Calculated properties

Formula	Case	Method	Remark	Surface energy σ (mean of both faces, relative to the crystal and free HF at 0 K) [J m⁻²]	ΔE vs. bulk m-phase (P21/c) and free HF at 0 K [meV per cation]	Parent-crystal ΔE vs. bulk monoclinic (P21/c) [meV per cation]	Average adsorption energy E_ads per HF molecule, referenced to the clean slab (negative if favourable) [eV]
free-standing ZrO2 slab (parent phase: polar orthorhombic Pca21, orientation: (010), cation layers: 6)	polar c axis, coverage of 2 HF per 27 Å² on each face	LDA on r2SCAN+rVV10 geometries	not checked against measurements	-1.00	-239.2	40.1	-2.452